When S-site Se in free-standing 2H-WS₂ single layer is calculated with rev-vdW-DF2 (remark: a lower bound, as the guest's own compounds aren't counted; not checked against measurements), the defect formation energy in the neutral charge state, W-rich limit, elemental solid Se reference is -0.74 eV and the defect formation energy in the neutral charge state, S-rich limit, elemental solid Se reference is 0.50 eV. When Hf_Mo with adjacent adsorbed H in monolayer 2H-MoS₂ without substrate is calculated with r²SCAN+rVV10 (remark: the same atoms are lower as another defect; not checked against measurements), the formation energy when neutral (from hcp Hf, H2 gas and bcc Mo) is -0.20 eV. When gold atom replacing sulfur in a free-standing 1T-SnS₂ monolayer is calculated with rev-vdW-DF2 (remark: depends on the cell's size; a carrier spreads over the cell; not checked against measurements), the formation energy when neutral (from fcc Au and α-S) is 1.90 eV. We ran rev-vdW-DF2 on Te-site Ag in free-standing 2H-MoTe₂ single layer (remark: not checked against measurements) and found that its formation energy when neutral (from fcc Ag and solid Te) is 2.51 eV. When fluorine atom replacing selenium in a free-standing 1T-PtSe₂ monolayer is calculated with rev-vdW-DF2 (remark: a lower bound, as the guest's own compounds aren't counted; not checked against measurements), the formation energy of the neutral defect under Pt-rich conditions, with μ_F referenced to F₂ gas is -1.18 eV and the formation energy of the neutral defect under Se-rich conditions, with μ_F referenced to F₂ gas is -0.74 eV. We ran r²SCAN+rVV10 on Se-site Te in free-standing 2H-MoSe₂ single layer (remark: not checked against measurements) and found that its E_form of the neutral defect relative to elemental solid Te and solid Se is 0.75 eV. We ran r²SCAN+rVV10 on an adatom of Ti on free-standing monolayer h-BN (remark: not checked against measurements) and found that its E_f^0 referenced to hcp titanium is 4.03 eV. We ran r²SCAN+rVV10 on Ru substituting for W adjacent to V_Se in free-standing monolayer 2H-WSe₂ (remark: not checked against measurements) and found that its formation energy when neutral (from hcp Ru, bcc W and solid Se) is 3.64 eV.